Calculated properties

| Formula | Space group | Method | Result |
|---|---|---|---|
| Ag₃SiP₇ | No. 11 | r²SCAN + spin-orbit coupling | magnitude of the valence-band spin splitting 0.00 meV; α (VB spin splitting) 0.00 eV Å; SOC-induced conduction-band spin splitting 0.00 meV; spin-splitting parameter α of the conduction band 0.00 eV Å |
| BaSrH₃Br | No. 156 | r²SCAN + spin-orbit coupling | magnitude of the valence-band spin splitting 0.00 meV; SOC-induced conduction-band spin splitting 0.00 meV |
| CsRbAuCl | No. 160 | r²SCAN + spin-orbit coupling | magnitude of the valence-band spin splitting 28 meV; SOC-induced conduction-band spin splitting 0.00 meV |
| C9H15NO7S | P1 | r²SCAN + spin-orbit coupling | magnitude of the valence-band spin splitting 0.00 meV; SOC-induced conduction-band spin splitting 1 meV |
| Ba₃OSe₂ | No. 15 | r²SCAN + spin-orbit coupling | magnitude of the valence-band spin splitting 0.00 meV; α (VB spin splitting) 0.00 eV Å; SOC-induced conduction-band spin splitting 0.00 meV; spin-splitting parameter α of the conduction band 0.00 eV Å |
| β-SrCN2 | R-3m | r²SCAN + spin-orbit coupling | magnitude of the valence-band spin splitting 0.00 meV; α (VB spin splitting) 0.00 eV Å; SOC-induced conduction-band spin splitting 0.00 meV; spin-splitting parameter α of the conduction band 0.00 eV Å |
| ordered Ba₀.₅Ca₂.₅As₂ | No. 12 | r²SCAN + spin-orbit coupling | magnitude of the valence-band spin splitting 0.00 meV; α (VB spin splitting) 0.00 eV Å; SOC-induced conduction-band spin splitting 0.00 meV; spin-splitting parameter α of the conduction band 0.00 eV Å |
| C₁₁H₁₈N₈O₃ | No. 31 | r²SCAN + spin-orbit coupling | magnitude of the valence-band spin splitting 0.00 meV; SOC-induced conduction-band spin splitting 0.00 meV |
| C₂₀H₁₈Cl₄N₈Pd₂ | No. 2 | r²SCAN + spin-orbit coupling | magnitude of the valence-band spin splitting 0.00 meV; α (VB spin splitting) 0.00 eV Å; SOC-induced conduction-band spin splitting 0.00 meV; spin-splitting parameter α of the conduction band 0.00 eV Å |
| Sb₂SeS₂ | No. 62 | r²SCAN + spin-orbit coupling | magnitude of the valence-band spin splitting 0.00 meV; α (VB spin splitting) 0.00 eV Å; SOC-induced conduction-band spin splitting 0.00 meV; spin-splitting parameter α of the conduction band 0.00 eV Å |
| K₃LaY₂Te₆ | No. 12 | r²SCAN + spin-orbit coupling | magnitude of the valence-band spin splitting 0.00 meV; α (VB spin splitting) 0.00 eV Å; SOC-induced conduction-band spin splitting 0.00 meV; spin-splitting parameter α of the conduction band 0.00 eV Å |
| TlY(SO₄)₂ | No. 12 | r²SCAN + spin-orbit coupling | magnitude of the valence-band spin splitting 0.00 meV; α (VB spin splitting) 0.00 eV Å; SOC-induced conduction-band spin splitting 0.00 meV; spin-splitting parameter α of the conduction band 0.00 eV Å |
| monazite-type YPO₄ | - | r²SCAN + spin-orbit coupling | magnitude of the valence-band spin splitting 0.00 meV; α (VB spin splitting) 0.00 eV Å; SOC-induced conduction-band spin splitting 0.00 meV; spin-splitting parameter α of the conduction band 0.00 eV Å |
| BaAu₂SiSe₃S | No. 1 | r²SCAN + spin-orbit coupling | magnitude of the valence-band spin splitting 17 meV; α (VB spin splitting) 0.30 eV Å; SOC-induced conduction-band spin splitting 0.00 meV; spin-splitting parameter α of the conduction band 0.20 eV Å |
| K₃Sn(HF₂)F₆ | No. 15 | r²SCAN + spin-orbit coupling | magnitude of the valence-band spin splitting 0.00 meV; α (VB spin splitting) 0.00 eV Å; SOC-induced conduction-band spin splitting 0.00 meV; spin-splitting parameter α of the conduction band 0.00 eV Å |
| O3-NaScO₂ | - | r²SCAN + spin-orbit coupling | magnitude of the valence-band spin splitting 0.00 meV; α (VB spin splitting) 0.00 eV Å; SOC-induced conduction-band spin splitting 0.00 meV; spin-splitting parameter α of the conduction band 0.00 eV Å |
| Lu(OH)₃ | No. 148 | r²SCAN + spin-orbit coupling | magnitude of the valence-band spin splitting 0.00 meV; α (VB spin splitting) 0.00 eV Å; SOC-induced conduction-band spin splitting 0.00 meV; spin-splitting parameter α of the conduction band 0.00 eV Å |
| NaN2HO6 | C2/c | r²SCAN + spin-orbit coupling | magnitude of the valence-band spin splitting 0.00 meV; α (VB spin splitting) 0.00 eV Å; SOC-induced conduction-band spin splitting 0.00 meV; spin-splitting parameter α of the conduction band 0.00 eV Å |
| LiSnBr₃ | No. 36 | r²SCAN + spin-orbit coupling | magnitude of the valence-band spin splitting 31 meV; SOC-induced conduction-band spin splitting 110 meV; spin-splitting parameter α of the conduction band 0.94 eV Å |
| C15H9Cl2NO3 | P-1 | r²SCAN + spin-orbit coupling | magnitude of the valence-band spin splitting 0.00 meV; α (VB spin splitting) 0.00 eV Å; SOC-induced conduction-band spin splitting 0.00 meV; spin-splitting parameter α of the conduction band 0.00 eV Å |
| BaZn₂F₆ | No. 12 | r²SCAN + spin-orbit coupling | magnitude of the valence-band spin splitting 0.00 meV; α (VB spin splitting) 0.00 eV Å; SOC-induced conduction-band spin splitting 0.00 meV; spin-splitting parameter α of the conduction band 0.00 eV Å |
| Rb₂SrSn₂Te₄ | No. 12 | r²SCAN + spin-orbit coupling | magnitude of the valence-band spin splitting 0.00 meV; α (VB spin splitting) 0.00 eV Å; SOC-induced conduction-band spin splitting 0.00 meV; spin-splitting parameter α of the conduction band 0.00 eV Å |
| AgSbS₃ | No. 148 | r²SCAN + spin-orbit coupling | magnitude of the valence-band spin splitting 0.00 meV; α (VB spin splitting) 0.00 eV Å; SOC-induced conduction-band spin splitting 0.00 meV; spin-splitting parameter α of the conduction band 0.00 eV Å |
| PbBAsO₅ | No. 144 | r²SCAN + spin-orbit coupling | magnitude of the valence-band spin splitting 3 meV; SOC-induced conduction-band spin splitting 8 meV; spin-splitting parameter α of the conduction band 0.20 eV Å |
| BeP2O6 | P21/c | r²SCAN + spin-orbit coupling | magnitude of the valence-band spin splitting 0.00 meV; α (VB spin splitting) 0.00 eV Å; SOC-induced conduction-band spin splitting 0.00 meV; spin-splitting parameter α of the conduction band 0.00 eV Å |
| C8H5ClN2O | P21/c | r²SCAN + spin-orbit coupling | magnitude of the valence-band spin splitting 0.00 meV; α (VB spin splitting) 0.00 eV Å; SOC-induced conduction-band spin splitting 0.00 meV; spin-splitting parameter α of the conduction band 0.00 eV Å |
| C₁₂H₁₆CaN₁₂O₁₆Rb₂ | No. 12 | r²SCAN + spin-orbit coupling | magnitude of the valence-band spin splitting 0.00 meV; α (VB spin splitting) 0.00 eV Å; SOC-induced conduction-band spin splitting 0.00 meV; spin-splitting parameter α of the conduction band 0.00 eV Å |
| Sr₃SnBr₄F₄ | No. 99 | r²SCAN + spin-orbit coupling | magnitude of the valence-band spin splitting 18 meV; α (VB spin splitting) 0.28 eV Å; SOC-induced conduction-band spin splitting 7 meV; spin-splitting parameter α of the conduction band 0.16 eV Å |
| C₄H₆AgN₃O₅ | No. 62 | r²SCAN + spin-orbit coupling | magnitude of the valence-band spin splitting 0.00 meV; α (VB spin splitting) 0.00 eV Å; SOC-induced conduction-band spin splitting 0.00 meV; spin-splitting parameter α of the conduction band 0.00 eV Å |
| MgTa₂Co₃Sb₃ | No. 9 | r²SCAN + spin-orbit coupling | magnitude of the valence-band spin splitting 18 meV; SOC-induced conduction-band spin splitting 1 meV; spin-splitting parameter α of the conduction band 0.07 eV Å |
| KZn₄SbO₇ | No. 186 | r²SCAN + spin-orbit coupling | magnitude of the valence-band spin splitting 4 meV; SOC-induced conduction-band spin splitting 0.00 meV |
| CeAgF5 | C2/c | r²SCAN + spin-orbit coupling | magnitude of the valence-band spin splitting 0.00 meV; α (VB spin splitting) 0.00 eV Å; SOC-induced conduction-band spin splitting 0.00 meV; spin-splitting parameter α of the conduction band 0.00 eV Å |